DFT results

SrNiHf2O6 (space group P21/m) | r2SCAN+U | net spin moment 0.00 μB/atom
Ca3NbO5 (calcium niobium oxide) (space group C2/m) | DFT-r2SCAN | net spin moment 0.00 μB/atom
HfSiO4 (space group I41/amd) | PBE0 | net spin moment 0.00 μB/atom
MnVI4 (manganese vanadium iodide) (space group Fdd2) | r2SCAN+U+rVV10 | net spin moment 0.00 μB/atom
MnTi2Se6 (manganese titanium selenide) (space group P-31m) | rev-vdW-DF2 (remark: the magnetic order is undecided) | net spin moment 0.30 μB/atom
BiSnF5 (space group P21/c) | r2SCAN+rVV10 | net spin moment 0.00 μB/atom
TlMg2OsO6 (thallium magnesium osmium oxide) (space group R3) | DFT-HSE06 | net spin moment 0.00 μB/atom
MgNi5As4 (magnesium nickel arsenide) (space group C2/m) | r2SCAN+rVV10 | net spin moment 0.00 μB/atom
NiTeO3 (space group Pnma) | DFT-r2SCAN | net spin moment 0.00 μB/atom
Cu3RuS8 (copper ruthenium sulfide) (space group R-3) | optB86b-vdW | net spin moment 0.00 μB/atom
BaLaSn2N3 (barium lanthanum tin nitride) (space group P1) | DFT-r2SCAN | net spin moment 0.00 μB/atom
Ca2TiF6 (calcium titanium fluoride) (space group P-3m1) | r2SCAN+U (remark: the magnetic order is undecided) | net spin moment 0.22 μB/atom
Zr2GeN4 (space group Pnma) | DFT-HSE06 | net spin moment 0.00 μB/atom
FeTiB2O6 (space group Immm) | r2SCAN+U | net spin moment 0.00 μB/atom
Zn3PoO6 (space group R3) | DFT-r2SCAN | net spin moment 0.00 μB/atom
Ra2TiO4 (radium titanium oxide) (space group P21/c) | DFT-HSE06 | net spin moment 0.00 μB/atom
CuIn2GeO6 (space group Pbcm) | DFT-r2SCAN | net spin moment 0.00 μB/atom
CaMn2N2 (calcium manganese nitride) (space group P-3m1) | DFT-r2SCAN | net spin moment 0.00 μB/atom
Ti6MnGe (titanium manganese germanide) (space group C2/m) | DFT-r2SCAN | net spin moment 0.00 μB/atom
intermetallic MgV4Pd2 (space group I4/mmm) | r2SCAN+rVV10 | net spin moment 0.00 μB/atom
NbNiSi (niobium nickel silicide) (space group Pnma) | DFT-r2SCAN | net spin moment 0.00 μB/atom
KAlSiAs2 (space group P63mc) | r2SCAN+rVV10 | net spin moment 0.00 μB/atom
intermetallic VCo3Pd2 (space group C2/m) | DFT-r2SCAN (remark: the magnetic order is undecided) | net spin moment 0.63 μB/atom
BiSbF (space group R-3m) | r2SCAN+rVV10 | net spin moment 0.00 μB/atom